Calculated properties

HSE06-D3//r2SCAN+rVV10 run on NH₂ on fluorinated bixbyite In₂O₃(111) (3.4 bridging F/nm²), molecular adsorption, coverage 0.56 nm⁻² (remark: not checked against measurements) finished: Ead (negative values indicate attraction to the surface) = -1.06 eV
transition-state theory on RPBE with r2SCAN+rVV10's prefactor run on lone Nb adatom at a square-microfaceted A step on Al(111) (remark: the same calculation in r2SCAN+rVV10 missed its lab check on barriers; the adatom is metastable, as it's lower once it enters or rearranges the surface; functionals disagree on its spin) finished: per-path rate constant for interlayer hopping down the step at 25 °C = 2.5e-09 s⁻¹, per-path rate constant for interlayer hopping down the step at 100 °C = 5.3e-05 s⁻¹, per-path rate constant for interlayer hopping down the step at 250 °C = 4.5 s⁻¹, per-path rate constant for interlayer hopping down the step at 400 °C = 2400 s⁻¹
rev-vdW-DF2 run on SiH₃N(CH₃)₂* → SiH₂N(CH₃)₂* + H* on Ru/Si-terminated CsCl-type RuSi(110) with 12.3 F/nm² preadsorbed, A = 0.97 nm² (remark: this method missed its lab check on clean surfaces' barriers; the surface itself rearranges; the layer rearranges into a lower form than its reference; an adsorbed state may be short-lived; it may split as it lands; the layer has a lower arrangement that the search missed; counts from the reactant's rearranged layer; may include a further rebuilding of the surface) finished: activation barrier relative to the adsorbed reactant = 0.50 eV
r2SCAN+rVV10//rev-vdW-DF2 run on AlCpCl adsorbed on Al-terminated D023-ZrAl3(110) (remark: the same calculation in rev-vdW-DF2 missed its lab check) finished: formation energy w.r.t. Al(s) + CH₄(g) + HCl(g) + H₂(g) = 3.80 eV
PBEsol run on hexagonal germanium dioxide, Clᵢ migration, path: the lowest for long-range travel along one line, charge -1 (remark: a rival form or path lies close; not checked against measurements) finished: lowest principal value of the migration dipole tensor, P_saddle − ⟨P_ground⟩ with the ground state averaged over its orientations (positive when it dilates the lattice) = -2.8 eV, intermediate principal component of the activation elastic dipole, saddle point minus orientation-averaged ground state (positive if it expands the crystal) = 1.0 eV, ΔP_max, largest principal elastic dipole of the transition state after subtracting the orientation-averaged ground-state dipole (positive for dilatation of the crystal) = 3.0 eV
PBE0-D3(BJ)//ωB97X-D3(BJ) run on gas-phase dissociative ionization e⁻ + Zn(SMe) → Zn + SMe⁺ (rearranged) + 2 e⁻ (remark: not checked against measurements) finished: minimum energy thermochemically required for the reaction at 0 K = 9.02 eV
ωB97M-V//r2SCAN+rVV10 run on β-ZrF₄ (100) surface, ligand transfer F* + HCOOH → HCOO* + HF, which hands HCOO to a top Zr atom (originally bonded to 6 F), cell area 1.54 nm² (remark: r2SCAN+rVV10 missed its lab check on barriers; the product has a lower form; the saddle may be that of another motion) finished: overall activation barrier including product desorption (maximum energy increase from any state to a subsequent one) = 2.10 eV
LDA run on polar orthorhombic (Pca21) ZrO₂ with Y on 6.25% of the cation sites and Mo on 3.12% of the cation sites, zero external stress, single Zr₂₉Y₂MoO₆₄ SQS cell, concerted ferroelectric switching by O migration across the cation layers via Pbcm (remark: the same calculation in r2SCAN+rVV10 missed its lab check; real films switch at far lower fields) finished: intrinsic coercive field from the maximum slope of the switching path, forward = 14.6 MV/cm, theoretical intrinsic coercivity from the steepest slope of the polarization-reversal path, backward = 14.6 MV/cm